| formula | symmetry | method | remark | alloy formation enthalpy from the P2/m parent compounds HfPtS4 and SnPtS4 [meV per atom] |
|---|---|---|---|---|
| HfSnPt2S8 | C2/m | LDA | doubtful: it includes the strain energy of another functional's geometry | 27.77 |